Simulation summary

When the (110) surface of GaP (F-43m) is measured, the electron affinity is 3.45 eV (single crystal, (110) face, cleaved surface, approximate preliminary value, photoemission). Calculations on a (110)-oriented zinc-blende GaP surface (F4̄3m, cubic) (5.8 Å film) with WC yield a conduction band minimum below the vacuum level of 4.95 eV.

Calculations on InSr₂PO₆ (Fm3̄m, cubic) with DFT (PBEsol) yield a cell volume per atom of 11.4 A^3/atom.